Simulation summary

Hf3S6Se2Sn, freestanding sheet by WC -> electron affinity 6.10 eV
zirconium disulfide (ZrS2), neutral S vacancy defect (v_S) in a sheet, supercell of 36 atoms at an in-plane biaxial strain of -0.75% by HSE06 hybrid DFT -> electron affinity 4.97 eV
Cd2ZnTe3 (space group P3m1), (11-20) surface, 6.9 Å film by DFT-LDA -> electron affinity 4.04 eV
InGaAl2P4 (space group P3m1), (11-20) surface, 5.9 Å film by DFT (PBEsol) -> electron affinity 4.55 eV